DFT results

Q: What does HSE06 on r2SCAN geometries give for an O atom (bonded to 2 In, 1 Ga and 1 Zn; 2.88 Å from the defect) at interstitial H (charge +1; as a hydroxyl; nearest metals Ga at 2.7 Å, In at 2.8 Å, In at 2.8 Å, In at 2.8 Å and Zn at 2.9 Å) in amorphous indium gallium zinc oxide with an atomic ratio of In:Ga:Zn = 3:1:2 (remark: such values missed their lab check; a learned potential made the glass; includes a lasting rearrangement of the glass; the sign means little, as η is near 1)?
A: The quadrupole coupling C_Q of ¹⁷O is -3.90 MHz.

Q: What does HSE06 on r2SCAN geometries give for Sb-doped Si3Ge (P-4m2, 1.5×10²¹ cm⁻³, 4.17% of Si sites substituted) (ordered alloy, periodic array of neutral dopants, site beside 2 Si and 2 Ge, at the undoped r2SCAN lattice, site symmetry mm2, no spin-orbit coupling) (remark: not checked against measurements; another form is close in energy, and other methods may prefer it; the sampled k-points may miss some valleys)?
A: The Fermi level above the conduction band edge (undoped host with as many electrons in jellium) is 0.549 eV.

Task: estimate the ωB97X-D3(BJ) result for the gas-phase proton-transfer reaction Ir(CH2CHCH2)(CO)3 + N2H4 → Ir(NH2NH)(CO)3 + CH3CHCH2.
Answer: reaction entropy at 298 K and 1 bar 30.0 J/(mol K) and zero-point contribution to the reaction enthalpy -4.0 kJ/mol

Task: estimate the rev-vdW-DF2//r2SCAN+rVV10 result for SiH3(NMe2) adsorbed on bare wurtzite ZnO(10-10) (coverage 0.75 per nm², reacted: split into SiC2H8N (on O and Zn) and H (on Zn), 1 Si-H bond opened) (remark: not checked against measurements; other products may be lower).
Answer: reactive adsorption energy from the gas (negative if exothermic) -2.43 eV

Q: What does B3LYP-D4/C-PCM give for the third intermediate in the aqueous cleavage of the Si-N bond of Si(NH2)3-NHSiH3 (a cluster model of silicon nitride) by water (helped by H2PO4⁻) (3 further explicit waters, etchant at 1 mol/L, associative path; at this point: adduct)?
A: The Si-N distance (bond to the leaving group) is 2.003 Å, the Si-O distance (new bond) is 1.660 Å and the angle between the new bond and the bond to the leaving group is 90 degrees.

Task: estimate the HSE result for interstitial oxygen in amorphous gallium zinc oxide (Ga:Zn = 1:5) (at a site where it rests at charge 0 as a peroxide ion, with O bonded to Zn at 1.93 Å, Zn at 2.08 Å, and O bonded to Zn at 1.94 Å, Zn at 1.98 Å, Fermi level at the conduction band minimum, against ½O2) (remark: a learned potential made the glass; not checked against measurements, and a related check on crystals missed; a single hole may be bound too weakly; one site in one model; a lower form of another sort isn't counted).
Answer: formation energy (charge -1) 0.36 eV

Task: estimate the r2SCAN+rVV10//rev-vdW-DF2 result for *CHCO + *O → *CCO + *OH on Cu(111) (remark: not checked against measurements).
Answer: reaction energy (each species adsorbed separately) -0.65 eV

Q: What does transition-state theory on r2SCAN+rVV10 give for (dimethylamino)trimethylsilane adsorbed on Si(100)-(2×1), with one NH2 and one H on each dimer, and every NH2 on the same side of the row (1.18 nm² cell, gas at 10 Pa) (remark: not checked against measurements)?
A: The log10 of the equilibrium fractional coverage by the intact molecule, ignoring reactions (250 °C) is -8.7.

Task: estimate the GGA-PBEsol result for Al–Si co-doped polar o-phase HfO2 (Pca2_1) with Al on 6.25% and Si on 3.12% of cation sites, compensated by vacancies on 1.56% of O sites (stress-free, one quasi-random Hf29Al2SiO63 cell, uniform polarization reversal with oxygen crossing the cation planes, through Pbcm) (remark: the same calculation in r2SCAN+rVV10 missed its lab check; real films switch at far lower fields).
Answer: intrinsic coercive field from the path's steepest slope (forward) 21.4 MV/cm and intrinsic coercive field from the path's steepest slope (backward) 16.2 MV/cm

Task: estimate the PBEsol on HSE06 geometries result for Pt on Si's site in alpha-quartz SiO2 (space group P3221) (charge +1, spin 1/2, about C2 symmetry, nucleus: O with 1 Si at 1.68 Å and 1 Pt at 1.83 Å, 1.83 Å from the atom with the most spin, mean of 2 alike) (remark: the ground state is unsure).
Answer: isotropic ¹⁷O hyperfine coupling a 0.92 MHz, axial ¹⁷O hyperfine coupling b (A∥ = a + 2b) -16.9 MHz, quadrupole coupling eQVzz/h of ¹⁷O -6.41 MHz and net spin on the atom (in its Voronoi cell) 0.075 electrons

Q: What does HSE06 at r2SCAN's lattice give for a carbon–boron defect pair (C_i–B_Si) in 4H-silicon carbide (4H polytype, charge -1, Cs symmetry, local vibrational mode: the 2nd highest of 3)?
A: The harmonic wavenumber is 1061 cm-1.

Task: estimate the TASK result for C_i near the SiO2/4H-SiC(1-100) interface (0.1 Å into the amorphous SiO2 from interface 1, bonded to 1 C + 1 O + 1 Si at charge +2, bonded to 1 C + 3 Si at charge -2) (remark: one site in one model; includes a wider rearrangement of the stack; the same calculation in HSE06 missed its lab check).
Answer: effective correlation energy U (charge +1) 0.61 eV, effective correlation energy U (charge 0) 1.83 eV and effective correlation energy U (charge -1) 0.52 eV

Task: estimate the ωB97M-V//r2SCAN+rVV10 result for the etch reaction ZnF2(s) + HI(g) → ZnFI(g) + HF(g) of ZnF2 bulk phase (space group P42/mnm) (remark: only r2SCAN+rVV10 has a lab check's verdict).
Answer: overall reaction energy per atom removed 1.76 eV

Q: What does GGA-PBEsol give for polar orthorhombic (Pca21) Hf0.5Zr0.5O2 with Sr on 3.12% of the cation sites and compensating vacancies on 1.56% of the O sites ((001) film at -2% biaxial strain, one quasi-random Zr16Hf15SrO63 cell, single domain, axis 1 the long one and 3 along the polarization as counted from fluorite) (remark: not checked against measurements)?
A: The elastic constant C44 is 86 GPa, the elastic constant C55 is 90 GPa and the elastic constant C66 is 129 GPa.

Task: estimate the rev-vdW-DF2 result for the reaction 2 Ni(iPr-dad)2(g) + SiCl4(g) + 2 H2(g) → Ni2Si(s) + 4 iPr-dad(g) + 4 HCl(g) (iPr-dad: 1,4-diisopropyl-1,4-diazabutadiene) (remark: this method missed its lab check, putting depositions too far uphill).
Answer: electronic reaction energy 3.00 eV, reaction free energy with each gas at 1 bar (200 °C) -0.11 eV, reaction free energy with each gas at 1 bar (300 °C) -0.73 eV and reaction free energy with each gas at 1 bar (400 °C) -1.34 eV

Q: What does transition-state theory on r2SCAN+rVV10 give for the reaction [C6H13S]* + Ru(tmm)(CO)3 → [C6H13S]Ru(tmm)(CO)2* + CO (Ru(tmm)(CO)3 = tricarbonyl(trimethylenemethane)ruthenium) at a full inhibitor layer of hexanethiol (bound by HexSH → C6H13S* + ½ H2; 5.6 per nm²), less one molecule per cell, on TiN (100), bare (1.78 nm² cell, gas at 10 Pa) (remark: not checked against measurements; a higher saddle may lie on the way; an unconfirmed saddle; other bonds change too; with estimated vibrations)?
A: The log10 of the reverse rate constant in s⁻¹ (250 °C) is 5.7 and the log10 of the reaction probability per collision (250 °C) is -29.7.

Task: estimate the PBE0-D3(BJ)//ωB97X-D3(BJ) result for the electron-induced heterolysis TaCl4(OAc) → TaCl4⁺ + OAc⁻ in the gas phase (remark: not checked against measurements).
Answer: thermochemical threshold energy at 0 K 8.24 eV

Task: estimate the HSE06 on r2SCAN+rVV10 geometries result for Gd in place of Hf at the 180° domain wall on (110) in polar orthorhombic (Pca21) Hf0.5Zr0.5O2 (with the tetragonal pattern reversed and the polar layers in register, cations ordered in planes that alternate along c, charge -1, defect at (0.5, 0.5, 0) of the non-polar parent's cell, one defect per 74 Å² of wall, wall moving with oxygen crossing the cation plane) (remark: not checked against measurements; depends on the cell's width; uncorrected for its images' field, which can attract the wall).
Answer: barrier for the wall to step through the defect (easier direction) 0.215 eV, barrier for the wall to step through the defect (harder direction) 0.443 eV, highest overall climb for the wall to pass the defect (easier direction) 0.433 eV and highest overall climb for the wall to pass the defect (harder direction) 0.480 eV

Task: estimate the r2SCAN-D4//ωB97X-D3(BJ) result for the dissociative attachment process e + C2F5Cl → F⁻ + CF2ClCF2 in the gas phase (parent molecule: chloropentafluoroethane) (remark: not checked against measurements).
Answer: thermochemical threshold energy at 0 K 1.84 eV

Task: estimate the DD-PBE0 result for a peroxo defect of charge +2 arising from hole self-trapping in noncrystalline In-Ga oxide (In:Ga molar ratio 1:2) (on atoms within a few Å of an O site at the top of the valence band, originally bonded to Ga at 1.80 Å, In at 2.13 Å, In at 2.20 Å, Fermi level at the conduction band minimum, against the perfect film) (remark: a learned potential made the glass; not checked against measurements, and a related check on crystals missed; one site in one model).
Answer: formation energy (charge +2) 4.29 eV

Task: estimate the ωB97M-V/SMD//B3LYP-D4 with no outer waters result for aqueous [MoO(NH2OH)(OH)3] (distorted square pyramidal, doublet, ligand bound by 1 O on N, protonated at amine N; ligand, in any protonation state: hydroxylamine).
Answer: HOMO energy -8.893 eV, LUMO energy (may be a diffuse state) 0.126 eV, continuum solvation energy -137.4 kJ/mol and dipole moment 12.09 D

Q: What does one-shot HSE06 on r2SCAN+rVV10 orbitals and geometries give for an unsupported 8-cation-layer HfO2 (110) slab cleaved from the tetragonal P42/nmc phase (indexed on a 3.6 × 3.6 × 5.2 Å cell, with 2 H2O taken up on each face per 26 Å² cell) (remark: not checked against measurements; it may have no barrier to the lower form; sensitive to the arrangement of H; only metastable; the k-mesh can miss a band edge)?
A: The ionisation energy (mean of both faces) is 6.66 eV, the electron affinity (mean of both faces) is 0.60 eV and the calculated band gap (counting any surface states) is 6.1 eV.

Q: What does HSE06 ΔSCF give for a Si atom (bonded to 3 O at 1.62 to 1.63 Å and 1 Si at 2.55 Å; 1.3 Å from the defect's centre; 5.3 Å into the amorphous SiO2 from the interface) at an O vacancy (charge 0; 5.5 Å into the amorphous SiO2 from the interface) in a stack of SiO2 on Si(110) (remark: atoms' shifts narrowly missed their lab check; one small model of the interface; the frozen core made Si's shifts 12% too large in test molecules; includes this model's interface dipole)?
A: The core-level Si 2p binding-energy shift (relative to the mean line inside the Si without the defect) is 3.50 eV.

Task: estimate the scalar-relativistic r2SCAN result for an isolated pair of neutral Na and Rb atoms (lowest electronic state found).
Answer: highest occupied orbital energy (3 Å apart) -2.84 eV

Q: What does HISS give for F on O's site in amorphous In-Ga-Zn oxide (In:Ga:Zn = 4:1:1) (at an O site originally bonded to Zn at 1.96 Å, In at 2.09 Å, In at 2.14 Å, In at 2.20 Å, Fermi level at the conduction band minimum, against ½F2 and ½O2) (remark: a learned potential made the glass; not checked against measurements; one site in one model; in a larger cell the conduction band may take its electrons)?
A: The formation energy (charge -1) is 1.66 eV.

Task: estimate the HSE result for a copper substitutional on gallium in gallium nitride (charge +1, spin 3/2, about C3v symmetry, nucleus: N with 1 Cu at 1.96 Å and 3 Ga at 1.97 to 1.98 Å, 1.96 Å from the atom with the most spin, mean of 3 alike).
Answer: net p spin on the atom (in its PAW sphere) 0.307 electrons

Q: What does rev-vdW-DF2 give for SiHBr2 on (131)-oriented C54 TiSi2 with a mixed Si/Ti terminating layer (crystal axes chosen so that a < b < c) (remark: some starts fell apart, so it may be short-lived)?
A: The shortest bond from adsorbate Br to surface Ti is 2.51 Å, the shortest bond from adsorbate Si to surface Ti is 2.53 Å, the shortest bond from adsorbate Si to surface Si is 2.84 Å, the longest Br-Si bond length within the adsorbate is 2.62 Å and the Si-H bond length within the adsorbate is 1.50 Å.

Q: What does DD-RSH-CAM give for a zinc substitutional on aluminum in sapphire (alumina) (remark: a lower state may be missing; this method missed its lab check on levels)?
A: The zero phonon line (electron capture at charge 0) is 7.71 eV, the relaxation energy (electron capture at charge 0) is 1.65 eV, the mean phonon energy (electron capture at charge 0) is 74 meV, the lower bound on the Huang Rhys factor (electron capture at charge 0) is 22.1, the classical barrier to nonradiative capture (electron capture at charge 0) is 5.58 eV and the emission peak if radiative (electron capture at charge 0) is 6.06 eV.

Q: What does HSE06 on r2SCAN geometries give for an O atom (bonded to 2 In and 1 Zn at 1.90 to 2.19 Å) in amorphous indium gallium zinc oxide with an atomic ratio of In:Ga:Zn = 4:2:3 (defect-free, quenched sample 3) (remark: such values missed their lab check; a learned potential made the glass)?
A: The quadrupole coupling C_Q of ¹⁷O is 4.18 MHz.

Task: estimate the r2SCAN+rVV10 result for the reaction Te (adatom) + Sb (top layer) → Te (top layer) + Sb (adatom) (incorporation of an adatom) on clean Si(001)-2×1, with its top layer of Sb (2.36 nm² cell).
Answer: mean length of the Te atom's bonds to the host (as an adatom) 2.78 Å and mean length of the Te atom's bonds to the host (in the top layer) 2.64 Å

Task: estimate the r2SCAN+rVV10 result for a 3-layer stack of WS2 in AbA BcB CaC stacking (sites lettered from the bottom, anions in capitals, in an applied vertical field D/ε0, positive upward, atoms held fixed) (remark: not checked against measurements).
Answer: out-of-plane electronic polarizability per area over ε0 (slope of the potential step against the field) 15.30 Å

Task: estimate the r2SCAN-D4//ωB97X-D3(BJ) result for the gas-phase dissociative ionization e⁻ + Si(OH)2(OMe)2 → Si(OH)2(OMe) + OCH3⁺ (rearranged) + 2 e⁻ (remark: not checked against measurements).
Answer: thermochemical threshold energy at 0 K 12.39 eV